First-principles data

| compound | case | method | remark | result |
|---|---|---|---|---|
| hydroxylated α-cristobalite SiO2(101) with 4.9 single silanols per nm² | reaction O-SbCl2* + H2O + H2O → O-SbCl(OH)* + HCl + H2O (co-reactant's ligand exchange; following O-H* + SbCl3 → O-SbCl2* + HCl; the grafted Sb is bonded to one O of the surface), slab model with a 1.63 nm² lateral cell | transition-state theory on RPBE//r2SCAN+rVV10 | r2SCAN+rVV10 missed its lab check on barriers; the products lie above the transition state; the saddle may be that of another motion | lg(k/s⁻¹), adsorbed state → TS, at 100 °C 2.5; lg(k/s⁻¹), adsorbed state → TS, at 200 °C 4.4; lg(k/s⁻¹), adsorbed state → TS, at 300 °C 5.6; lg(k/s⁻¹), adsorbed state → TS, at 400 °C 6.5 |
| Si0.5Ge0.5(100) (2×1) reconstruction with one H on each atom of the dimers | etch step (*Ge)SiF3 + HF(g) + H2O(g) → *GeH + H2O(g) + SiF4(g) (HF breaking the last Si-Ge back bond, with H2O as the proton's relay; once the site has reacted with 2 HF), initial first coordination shell of one Si: F at 1.58, 1.59, 1.59 Å and Ge at 2.37 Å, in-plane cell area 1.22 nm² | transition-state theory on ωB97M-V//r2SCAN+rVV10 with a CCSD(T) cluster correction | r2SCAN+rVV10 missed its lab check on barriers; a lower path may exist; one random arrangement of the alloy | log10 of the rate coefficient in s⁻¹ for crossing the activation barrier from the adsorbed state, 25 °C -12.0; log10 of the rate coefficient in s⁻¹ for crossing the activation barrier from the adsorbed state, 250 °C -2.3; log10 of the rate coefficient in s⁻¹ for crossing the activation barrier from the adsorbed state, 600 °C 2.8 |
| amorphous InGaZnO4 with 6.9 OH per nm² | reaction O-ZnMe* + H2O → O-Zn(OH)* + CH4 (co-reactant's ligand exchange; following O-H* + ZnMe2 → O-ZnMe* + CH4; the grafted Zn is bonded to two O of the surface), 1.16 nm² cell | transition-state theory on rev-vdW-DF2//r2SCAN+rVV10 | r2SCAN+rVV10 missed its lab check on barriers; a lower path may exist; one patch of a glass that a learned potential made; the barrier may be largely the molecule's release from another site | log10(kf/s⁻¹) at 300 °C starting from the adsorbed pre-reaction complex 0.7; log10(kf/s⁻¹) at 400 °C starting from the adsorbed pre-reaction complex 2.4 |
| F-terminated Si(100)-(2×1), one F per dimer atom | etch step (*Si)GeF3 → *SiF + GeF2(g) (GeF2 leaving; once the site has reacted with 2 F2; Ge in place of the reacting Si atom), periodic surface cell, 1.18 nm² in area | transition-state theory on r2SCAN+rVV10 | this method missed its lab check on barriers | log10 of the rate constant for crossing the barrier (in s⁻¹) at 25 °C -6.6; log10 of the rate constant for crossing the barrier (in s⁻¹) at 250 °C 1.9; log10 of the rate constant for crossing the barrier (in s⁻¹) at 600 °C 6.4 |